When TiSc₇N₈ [Fm3̄m] (spin-orbit: if heavy) is calculated with r²SCAN, the electrical resistivity due to phonon scattering at 300 K in the direction of highest conductivity (r²SCAN plus any spin-orbit coupling correction) is 20.41 μΩ·cm, the ρ_max/ρ_min over directions (r2SCAN, SOC-corrected where applicable) is 1.00, the r2SCAN Ziman electron-phonon resistivity at 77 K, SOC-corrected where applicable is 1.06 μΩ·cm, the temperature coefficient of resistivity (TCR) due to electron-phonon scattering at 300 K is 0.491 % per K, the Drude relaxation time at 300 K (r2SCAN, with any spin-orbit correction) is 17.6 fs and the plasma frequency (r2SCAN, with any SOC correction) is 3.69 eV. We ran r²SCAN on Ba2Ge [Fm-3m] and found that its mass density is 4.47 g/cc, its decomposition energy ΔE_d (compound minus competing phases) is 37 meV atom⁻¹ and its atomisation energy per atom is 3.25 eV atom⁻¹. We ran r2SCAN+rVV10, from the optical spectrum on TlGeAs [P3̄m1] and found that its conduction-electron plasma energy is 4.36 eV. When Ta₃BiS₆ [P6₃/mcm] is calculated with r²SCAN, the calculated lowest direct bandgap is 0.48 eV. We ran AMSET without the carriers' screening of phonons (r2SCAN's bands fitted to HSE06's, with spin-orbit coupling) on Ge2SeS [Pmc21] (temperature: 900, bands: hse06, carriers: electrons, doping: 19) and found that its n-type Seebeck coefficient S (10¹⁹ cm⁻³, 900 K, AMSET) is -498 μV/K, its (S²σ)_max (n-type, T = 900 K, AMSET) is 30.6 μW/(cm K²), its AMSET power factor at 900 K and optimal electron doping along the most favourable axis is 37.0 μW/(cm K²), its best-to-worst-axis S²σ ratio at 900 K from AMSET, at the electron concentration that maximizes the best-axis S²σ is 1.7 and its zT_max (n-type, 900 K, assumed κ_lat) is 1.30. We ran r²SCAN on TaLaO₄ [P2/c] and found that its calculated VBM–CBM gap is 4.44 eV. When the (111) facet of KCs₂Sb [F4̄3m] (terminated at a different atomic plane) is calculated with r2SCAN+rVV10 (remark: may be polar), the surface energy per unit area is 0.32 J m-2. We ran r2SCAN+U on Nb₁₁FeO₁₂ [I4/mmm] and found that its shear modulus μ is 137 GPa and its Young's modulus of elasticity is 346 GPa. We ran r2SCAN, from the Fermi surface on Ta₄BTe₄ [Pbam] and found that its average plasma frequency is 1.59 eV. We ran Boltzmann equation in the hybrid HSE06 on Pt2VO6 [C2/m] (temperature: 300) (remark: without scattering by spins, k-mesh untested) and found that its orientationally averaged κ_ph at T = 300 K from the BTE with HSE06 force constants is 52.91 W/(m·K), its HSE06 lattice thermal conductivity along the least conductive direction at 300 K is 22.31 W/(m·K) and its κ_lat anisotropy (most conductive over least conductive direction) at T = 300 K in HSE06 is 4.4. When delafossite AgScO2 [R-3m] is calculated with r2SCANh, the V/N is 13.7 Å^3/atom. We ran r²SCAN on Nb2CH [R-3m] and found that its magnetic moment per atom is 0.00 μB per atom. We ran HSEsol on AuMgLuS₃ [R3m] and found that its ΔH_f is -1.49 eV atom⁻¹. When InRbP [C2/m] is calculated with r2SCAN+rVV10, the calculated lowest direct bandgap is 1.22 eV. When Ba₂OSe [P3₁21] is calculated with r2SCAN+rVV10, the calculated VBM–CBM gap is 2.51 eV. We ran r²SCAN on the (013) facet of PtFe₃ [Immm] and found that its WF is 4.17 eV.